Calculated properties

Within r2SCAN+rVV10, Ag2Bi3Te6 (R-3m) (NM calculation) is found to have a crystal density of 7.96 g/cc, an E_coh of 2.82 eV atom⁻¹ and a total DOS at the Fermi energy of 0.489 per eV per atom.
Mn3Se2S (Cc) was studied in r2SCAN+rVV10, where its crystal density equals 4.22 g/cc, its energy above the convex hull of competing phases equals 20 meV/atom and its E_coh equals 4.11 eV atom⁻¹.
MnF (P-4m2) was studied in r2SCAN+U+rVV10, where its crystal density equals 3.83 g/cc, its energy above the convex hull of competing phases equals 703 meV/atom and its total DOS at the Fermi energy equals 0.21 per eV per atom.
Within r2SCAN meta-GGA, InGaTiO5 (Pnma) is found to have a crystal density of 5.93 g/cc and an E_coh of 5.43 eV atom⁻¹.
Within r2SCAN+rVV10, CuSnP (P4/nmm) is found to have a crystal density of 6.39 g/cc, an energy above the convex hull of competing phases of 192 meV/atom, an E_coh of 3.62 eV atom⁻¹ and a total DOS at the Fermi energy of 0.45 per eV per atom.
Nb5CuB3 (P3m1) was studied in r2SCAN meta-GGA, where its crystal density equals 7.33 g/cc, its energy above the convex hull of competing phases equals 279 meV/atom, its E_coh equals 6.39 eV atom⁻¹ and its total DOS at the Fermi energy equals 0.61 per eV per atom.
Within DFT (PBEsol), Na3Mg3Hf6Ta2N14 (R3) is found to have a crystal density of 9.39 g/cc, an energy above the convex hull of competing phases of 61 meV/atom and a total DOS at the Fermi energy of 0.14 per eV per atom.
Mg5CrAs4 (P-3m1) was studied in r2SCAN+rVV10, where its crystal density equals 3.90 g/cc, its energy above the convex hull of competing phases equals 63 meV/atom and its total DOS at the Fermi energy equals 0.08 per eV per atom.
Within r2SCAN+rVV10, Ni2Ir2S5 (Pbcn) is found to have a crystal density of 8.27 g/cc, an energy above the convex hull of competing phases of 91 meV/atom and an E_coh of 4.91 eV atom⁻¹.
CoNi3 (Pmma) was studied in r2SCAN meta-GGA, where its crystal density equals 9.23 g/cc, its energy above the convex hull of competing phases equals 29 meV/atom, its E_coh equals 4.66 eV atom⁻¹ and its total DOS at the Fermi energy equals 1.12 per eV per atom.
Within r2SCAN meta-GGA, ScSi3N5 (P21/m) is found to have a crystal density of 3.41 g/cc, an energy above the convex hull of competing phases of 68 meV/atom and an E_coh of 6.08 eV atom⁻¹.
CsAgI2 (I4/mcm) was studied in r2SCAN meta-GGA, where its crystal density equals 5.07 g/cc, its energy above the convex hull of competing phases equals 23 meV/atom and its E_coh equals 2.56 eV atom⁻¹.
Ca3LaGaSb4 (R3c) was studied in r2SCAN meta-GGA, where its crystal density equals 4.78 g/cc, its energy above the convex hull of competing phases equals 18 meV/atom and its E_coh equals 3.67 eV atom⁻¹.
Within r2SCAN+rVV10, Au4MoTe2S2 (P-3) (NM calculation) is found to have a crystal density of 9.34 g/cc and an E_coh of 3.65 eV atom⁻¹.
Within r2SCAN+rVV10, Bi3SbTe6 (P21/m) is found to have a crystal density of 7.26 g/cc, an energy above the convex hull of competing phases of 44 meV/atom and an E_coh of 2.74 eV atom⁻¹.
V4BS8 (F-43m) was studied in r2SCAN meta-GGA, where its crystal density equals 3.76 g/cc, its energy above the convex hull of competing phases equals 48 meV/atom, its E_coh equals 4.74 eV atom⁻¹ and its total DOS at the Fermi energy equals 0.19 per eV per atom.
Within r2SCAN meta-GGA, Gd2SiO5 (P21/c) is found to have a crystal density of 6.77 g/cc, an energy above the convex hull of competing phases of -39 meV/atom and an E_coh of 6.93 eV atom⁻¹. Experimentally, it has a density of 6.7 g/cm³ (scintillator).
YIn2N3 (Pmn21) was studied in r2SCAN meta-GGA, where its crystal density equals 6.48 g/cc and its E_coh equals 4.54 eV atom⁻¹.
Within r2SCAN+rVV10, Zr2CO2 (C2/m) is found to have a crystal density of 5.95 g/cc, an energy above the convex hull of competing phases of 206 meV/atom and an E_coh of 7.56 eV atom⁻¹.
MnP (Pnma) was studied in DFT (PBEsol), where its crystal density equals 6.41 g/cc, its energy above the convex hull of competing phases equals -97 meV/atom and its total DOS at the Fermi energy equals 0.86 per eV per atom. Experiment gives it a density of 5.71 g/cm³.
Cr2Mn3H5 (I4/mmm) was studied in r2SCAN meta-GGA, where its crystal density equals 6.42 g/cc, its E_coh equals 2.84 eV atom⁻¹ and its total DOS at the Fermi energy equals 0.332 per eV per atom.
Within r2SCAN meta-GGA, SrAg5Bi3 (P21/m) is found to have a crystal density of 9.18 g/cc, an energy above the convex hull of competing phases of 32 meV/atom, an E_coh of 2.76 eV atom⁻¹ and a total DOS at the Fermi energy of 0.29 per eV per atom.
Mg2(CH2O2N)(BO3) (C2) was studied in r2SCAN+rVV10, where its crystal density equals 2.13 g/cc, its energy above the convex hull of competing phases equals 74 meV/atom and its E_coh equals 5.38 eV atom⁻¹.
Within r2SCAN meta-GGA, V5Mn2Zn3 (P4/nmm) is found to have a crystal density of 6.73 g/cc, an energy above the convex hull of competing phases of 93 meV/atom, an E_coh of 3.47 eV atom⁻¹ and a total DOS at the Fermi energy of 0.65 per eV per atom.
Co7B (Im-3m) was studied in r2SCAN meta-GGA, where its crystal density equals 8.51 g/cc, its energy above the convex hull of competing phases equals 212 meV/atom, its E_coh equals 4.78 eV atom⁻¹ and its total DOS at the Fermi energy equals 0.65 per eV per atom.
Within r2SCAN meta-GGA, CsCl-type GdAl is found to have a crystal density of 6.37 g/cc, an E_coh of 4.21 eV atom⁻¹ and a total DOS at the Fermi energy of 0.198 per eV per atom. Experiment gives GdAl (Pm-3m) a density of 5.937 g/cm³ (cubic, X-ray density).
Cs2KMoOF5 (I4mm) was studied in r2SCAN meta-GGA, where its crystal density equals 4.40 g/cc, its energy above the convex hull of competing phases equals 40 meV/atom and its E_coh equals 4.33 eV atom⁻¹.
La3MnBi5 (P63/mcm) was studied in r2SCAN meta-GGA, where its crystal density equals 9.22 g/cc, its energy above the convex hull of competing phases equals 59 meV/atom, its E_coh equals 3.76 eV atom⁻¹ and its total DOS at the Fermi energy equals 0.39 per eV per atom.
PbZr3O2 (P-4m2) was studied in r2SCAN+rVV10, where its crystal density equals 8.40 g/cc, its energy above the convex hull of competing phases equals 98 meV/atom, its E_coh equals 6.48 eV atom⁻¹ and its total DOS at the Fermi energy equals 0.25 per eV per atom.
HfCuAg2 (P4/nmm) was studied in r2SCAN meta-GGA, where its crystal density equals 11.11 g/cc, its E_coh equals 4.02 eV atom⁻¹ and its total DOS at the Fermi energy equals 0.324 per eV per atom.
Within r2SCAN meta-GGA, Co4CuC4 (P-3m1) is found to have a crystal density of 7.27 g/cc, an energy above the convex hull of competing phases of 504 meV/atom, an E_coh of 5.41 eV atom⁻¹ and a total DOS at the Fermi energy of 0.52 per eV per atom.
Cr2PoTe2 (P-1) was studied in r2SCAN meta-GGA, where its crystal density equals 7.10 g/cc, its E_coh equals 3.11 eV atom⁻¹ and its total DOS at the Fermi energy equals 0.252 per eV per atom.